Calculated properties

| formula | symmetry | case | theory | volume [Å³ per atom] |
|---|---|---|---|---|
| AgGaSc | P6̄m2 | uniaxial strain ε = +1.5% along [11̄00] | HISS | 19 |
| AuPd₄Sn | C2/m | - | rev-vdW-DF2 | 16 |